- aluminium arsenide (AlAs) (space group F-43m), manganese on an aluminum site at an antiphase domain boundary lying on (110), with an in-plane translation away from the ideal structure, q = -1: DFT-r2SCAN shortest interatomic distance from Mn at the site adjacent to the fault plane (closest site) 2.486 Å, shortest interatomic distance to Mn at a site far from the fault 2.505 Å
- 4H-carborundum, O-for-C substitution complexed with the Si vacancy, at the h site of C and the k site of Si, spin moment 1 μB in charge state -1 and 0 μB in charge state -2: HSE06 + one-dimensional multiphonon theory (remark: the carrier changes its orbital on the way; such values missed their lab check badly, and real capture can be far faster) electron capture cross section by direct multiphonon emission at 300 K for the defect in charge state -1 3e-19 cm², electron capture cross section by direct multiphonon emission at 150 K for the defect in charge state -1 7e-20 cm², electron capture cross section by direct multiphonon emission at 450 K for the defect in charge state -1 6.9e-19 cm², nonradiative electron capture coefficient at 300 K, direct multiphonon emission, for a center initially in charge state -1 5.9e-12 cm³/s, activation energy of the electron capture cross-section near 300 K, charge state -1 0.05 eV
- gaseous PdMe2(tmeda), tmeda: tetramethylethylenediamine: PBE0-D3(BJ) R(Pd-C), central atom-ligand 2.015 Å, R(Pd-N), central atom-ligand 2.245 Å, IAO atomic charge at the Pd centre 0.42 e, Bader charge of the central Pd atom 0.33 e
- amorphous gallium-zinc oxide (1:1 Ga:Zn), Zn atom (bonded to 4 O; 3.46 Å from the defect) at an O vacancy holding one H (charge -1; as H on metal; the missing O was bonded to 2 Ga and 1 Zn; nearest metals Ga at 1.9 Å, Zn at 1.9 Å, Ga at 2.4 Å, Zn at 3.2 Å and Ga at 3.3 Å): LAK on r2SCAN geometries (remark: such values missed their lab check; a learned potential made the glass; metals trap two of the electrons, and in HSE06 such forms are almost never as stable as charge +1) ⁶⁷Zn quadrupole coupling C_Q (eQV_zz/h) -14.2 MHz
- otherwise H-covered Si(001)-2×1 under +3.0% in-plane strain, reaction Cl* + H* → HCl(g) (recombinative desorption) at the two atoms of one dimer (Si-Cl and Si-H), surface supercell of 2.51 nm²: HSE06-D3(BJ)//r2SCAN+rVV10 with a CCSD(T) cluster correction (remark: not checked against measurements) reaction energy ΔEr to the isolated products 2.89 eV, reaction energy, final state = products on the surface before desorption 2.73 eV, desorption energy of the gaseous product 0.16 eV
- N adatom on Ti(0001): transition-state theory on PBEsol (remark: the same calculation in r2SCAN+rVV10 missed its lab check on barriers; the program warned about an electronic state) k_hop per path along the easiest direction (T = 25 °C) 110000 s⁻¹, k_hop per path along the easiest direction (T = 100 °C) 4.3e+06 s⁻¹, k_hop per path along the easiest direction (T = 250 °C) 2.8e+08 s⁻¹, k_hop per path along the easiest direction (T = 400 °C) 2.9e+09 s⁻¹
- single N-for-O substitution in an amorphous oxide with cation composition In:Ga:Zn = 1:1:2: DD-PBE0 (remark: a learned potential made the glass; not checked against measurements, and a related check on crystals missed) site-to-site standard deviation of the oxygen vacancy filling energy (from ½N2, charge 0 → -1, EF at the conduction band minimum) 0.52 eV, site-to-site standard deviation of the oxygen vacancy filling energy (from ½N2, charge +2 → -1, EF at the conduction band minimum) 0.59 eV
- gaseous SiEt2Cl, name: chlorodiethylsilicon: ωB97M-V without VV10//ωB97X-D3(BJ) (remark: not checked against measurements) average static electronic dipole polarizability 14.2 Å3
- adatom of Sn on free-standing puckered monolayer SnSe: dielectric-dependent range-separated hybrid r2SCAN (remark: such values missed their lab check) (0/−) acceptor level above the valence band 1.60 eV, (0/−) acceptor level below the conduction band 0.59 eV, defect level ε(0/-1) with respect to the vacuum level -3.48 eV
- second transition state in the aqueous cleavage of the Ga-N bond of Ga(OH)2(H2O)-NHGa(OH)2(H2O) (a cluster model of GaN) by HO2⁻ (keeping its O-O bond), 3 further explicit waters, etchant at 1 mol/L, a path on which the metal first binds the new group; at this point: Ga-N breaks: B3LYP-D4/C-PCM internuclear distance of the scissile Ga–N bond to the leaving group 3.032 Å, imaginary frequency magnitude 112 cm⁻¹
- amorphous InGaZnO4, Ga atom (bonded to 4 O; 3.84 Å from the defect) at an O vacancy holding one H (charge -1; as H on metal; the missing O was bonded to 3 In and 1 Zn; nearest metals Zn at 1.6 Å, In at 2.0 Å, In at 2.3 Å, In at 2.5 Å and Ga at 3.6 Å): DFT-r2SCAN (remark: such values missed their lab check; a learned potential made the glass; metals trap two of the electrons, and in HSE06 such forms are almost never as stable as charge +1) quadrupole interaction constant C_Q of the ⁷¹Ga nucleus 17.0 MHz, electric field gradient asymmetry parameter 0.47
- Ti(OiPr)4 adsorbed on hydroxylated anatase TiO2(001), with 4.7 terminal OH per nm², molecularly adsorbed at 0.39 per nm²: RPBE-D3//r2SCAN+rVV10 (remark: not checked against measurements; the real surface's reconstruction is left out) ΔE_ads (negative means binding) -1.28 eV
- α-cristobalite SiO2(101) with 4.9 single silanols per nm², etch step (*O)3Si(CH3) + F(g) → (*O)3Si(CH2•) + HF(g) (F• taking H), 1.63 nm² cell: r2SCAN+rVV10 (remark: not checked against measurements) reaction energy from the separated reactants to the separated products -1.45 eV, E(adsorbed products) − E(separated reactants) -2.07 eV, product desorption energy 0.62 eV
- isolated neutral Tc–Rh atom pair, lowest potential curve found, separated-atom asymptote set to zero: scalar-relativistic CCSD(T) (remark: not checked against measurements) pair potential V(r) at r = 0.45 Å 3811.9 eV, pair potential V(r) at r = 0.5 Å 2784.5 eV, pair potential V(r) at r = 0.6 Å 1587.7 eV, pair potential V(r) at r = 0.7 Å 933.8 eV, pair potential V(r) at r = 0.8 Å 540.6 eV, pair potential V(r) at r = 0.9 Å 314.7 eV
- bare molybdenum(110), MoO2Cl2 adsorbed on a full inhibitor layer of thiophene (bound by thiophene → C4H4S*; 2.6 per nm²), supercell area of 1.54 nm²: r2SCAN+rVV10 minimum Mo(molecule)–S(inhibitor) distance 2.54 Å, closest approach of the molecule's O to any surface Mo atom 1.91 Å, Mo height of the precursor above the pristine layer's top heavy atom 1.4 Å, net Bader charge on the adsorbed molecule -0.83 e
- wurtzite Al0.83Sc0.17N with charge-compensating vacancies on 2.08% of cation sites and 2.08% of N sites, stress-free, one Al39Sc8N47 SQS, homogeneous ferroelectric reversal along the path through the layered-hexagonal nonpolar reference: DFT-r2SCAN (remark: the same calculation in r2SCAN+rVV10 missed its lab check; real films switch at far lower fields) Ec,int from the path's maximum slope, forward direction 17.3 MV/cm, Ec,int from the path's maximum slope, backward direction 19.5 MV/cm
- gaseous CdH2, name: cadmium dihydride: binary-encounter-Bethe (BEB) theory on Hartree-Fock orbitals with an ωB97M-V threshold (remark: not checked against measurements) electron collisional ionisation rate coefficient in a Maxwellian plasma with kT_e = 2 eV 1.6e-16 m³/s, electron collisional ionisation rate coefficient in a Maxwellian plasma with kT_e = 3 eV 1.3e-15 m³/s, electron collisional ionisation rate coefficient in a Maxwellian plasma with kT_e = 5 eV 7.9e-15 m³/s, electron collisional ionisation rate coefficient in a Maxwellian plasma with kT_e = 10 eV 3.8e-14 m³/s
- amorphous Si3N4 with 4.3 NH2 and 4.3 NH per nm², reaction C7H5O2* + H* → PhCOOH at a full inhibitor layer of benzoic acid (bound by PhCOOH + NH2* → C7H5O2* + NH3; 4.3 per nm²), 1.16 nm² cell: ωB97M-V//r2SCAN+rVV10 (remark: r2SCAN+rVV10 missed its lab check on layers' densities and losses; its edge-sharing tetrahedra may be unusually reactive; one patch of a glass that a learned potential made; other bonds change too; the slab has a lower form) reaction energy ΔE, products in the adsorbed state 2.61 eV, energy of reaction to the separated products 3.85 eV, desorption energy of the gaseous by-product 1.23 eV
- amorphous Al2O3 with 7.2 OH/nm², reaction [C2H3O2]* + AlMe3 → Me* + [C2H3O2]AlMe2* (AlMe3 = trimethylaluminium) at a full inhibitor layer of acetic acid (bound by AcOH + OH* → C2H3O2* + H2O; 5.4 per nm²), less one molecule per cell,, supercell area of 1.11 nm²: r2SCAN+rVV10 (remark: one patch of a glass that a learned potential made; the reference layer relaxed to a lower form; the slab has a lower form) transition-state Bader charge of the reacting O atom -1.45 e, transition-state Bader charge of the reacting C atom -0.65 e
- surface reaction SiClF* → SiF* + Cl* on the Si-terminated PtSi(011) surface (axes b < a < c): harmonic transition-state theory on rev-vdW-DF2 (remark: this method missed its lab check on barriers) decadic logarithm of the forward rate coefficient in s⁻¹ at 200 °C 7.9, decadic logarithm of the forward rate coefficient in s⁻¹ at 300 °C 8.7, decadic logarithm of the forward rate coefficient in s⁻¹ at 400 °C 9.3, log10 of the reverse rate coefficient in s⁻¹ per surface site at 300 °C, for unit coverages of the reacting species 5.3
- O on S's site beside O on S's site in the same plane in free-standing monolayer 2H-MoS2: dielectric-dependent range-separated hybrid r2SCAN thermodynamically stable charge state with the Fermi level at mid-gap 0.00 e, maximum stable defect charge q_max 1 e, q_min (stable charge states) 0.00 e
- wurtzite gallium(III) nitride (space group P6_3mc), Mg-for-Ga substitution, charge 0, spin 1/2, about C1 symmetry, nucleus: Ga with 4 N at 1.91 to 1.96 Å, 1.91 Å from the atom with the most spin, mean of 2 alike, the lower in isotropic coupling's size of 2 such: DFT-HSE06 (remark: may not be the lowest state of this charge; the cell is far too small for this state) ⁶⁹Ga quadrupolar coupling constant CQ -11.5 MHz, asymmetry parameter η 0.18, atomic spin population (Voronoi partitioning) -0.002 electrons, Ns↑ − Ns↓ in the atom's PAW sphere -0.002 electrons, atomic p spin population ρp (PAW sphere) -0.002 electrons, integrated d spin density inside the atomic PAW sphere 0.003 electrons
- gas-phase dissociative ionization e⁻ + GaMe(SMe) → GaMe + SMe⁺ + 2 e⁻: PBE0-D3(BJ)//ωB97X-D3(BJ) (remark: not checked against measurements) thermodynamic energy threshold E_thr at 0 K 11.01 eV
- isolated neutral Sc–Ag atom pair, head-on approach along the lowest potential curve found, at the stated c.m. energy: scalar-relativistic LDA (remark: not checked against measurements) minimum approach distance at an energy of 1000 eV 0.594 Å, minimum approach distance at an energy of 3000 eV 0.4072 Å
- Ga2O3 in the amorphous state, Ga atom (neighbours O at 1.91, 1.91, 1.93, 1.94 and 2.21 Å; nearest metal Ga at 2.96 Å; 3.76 Å from the defect) at an O vacancy (charge +1; the missing O was bonded to 3 Ga; nearest metals Ga at 1.6 Å, Ga at 1.9 Å, Ga at 2.3 Å, Ga at 3.0 Å and Ga at 3.7 Å): LAK on r2SCAN geometries (remark: a learned potential made the glass; this form is never the stable one in HSE06) Ns↑ − Ns↓ in the atom's PAW sphere 0.003 electrons, p-electron spin moment of the atom within its PAW sphere 0.003 electrons, on-site d spin population (PAW sphere) 0.001 electrons
- aqueous [Mn(C6H4N3)(H2O)5]⁺, octahedral, sextet, ligand bound by 1 ring N; ligand, in any protonation state: benzotriazole: ωB97M-V/SMD//B3LYP-D4 with 12 explicit outer waters Σq_IAO(outer H2O) 0.20 e
- nickel monosilicide (NiSi) (space group Pnma), unsupported Ø 1.07 nm nanowire with [001] axial orientation, made, 42-atom Ni21Si21 repeat unit: DFT-r2SCAN (remark: partly reconstructed from the ideal cut) N(EF) 0.434 states/(eV atom)
- SiO2/Si(001) structure after nitridation, O atom (bonded to 2 Si at 1.63 to 1.64 Å with an angle of 142°; 3.2 Å from the defect's centre; 1.7 Å into the amorphous SiO2 from the interface) at a Si dangling bond (backed by three Si, a model of the Pb1 centre) (charge 0; spin moment 1 μB; 0.6 Å into the Si from the interface) in a stack: HSE06 ΔSCF (remark: atoms' shifts narrowly missed their lab check; one small model of the interface; the mean of any spin-split line) O 1s binding energy shift with respect to the same atom without the defect -0.03 eV
- CH3C(CH)C(CH2)CH2 adsorbed on Ru(10-15): optB88-vdW//rev-vdW-DF2 (remark: the same calculation in rev-vdW-DF2 missed its lab check) energy of formation from CH4(g) and H2(g) 3.69 eV
- Cl(ads) on bare Cu(100), atomic adsorption, adsorbate surface density 0.99 × 10¹⁸ m⁻²: RPBE shortest bond from adsorbate Cl to surface Cu 2.55 Å
- an isolated pair of neutral Ni and Tc atoms, lowest electronic state found, head-on collision, by centre-of-mass energy: scalar-relativistic LDA (remark: not checked against measurements) minimum approach distance at an energy of 1 eV 1.580 Å, minimum approach distance at an energy of 3 eV 1.525 Å, minimum approach distance at an energy of 10 eV 1.400 Å, minimum approach distance at an energy of 30 eV 1.229 Å, minimum approach distance at an energy of 100 eV 1.010 Å, minimum approach distance at an energy of 300 eV 0.803 Å
- gaseous PdCl2, name: palladium dichloride: B2GP-PLYP-D3(BJ)//ωB97X-D3(BJ) (remark: not checked against measurements) vertical ionization potential 10.65 eV, adiabatic ionization energy (AIE) 10.62 eV, electron affinity (vertical) 4.05 eV, EA (adiabatic) 4.19 eV, anion vertical detachment energy 4.49 eV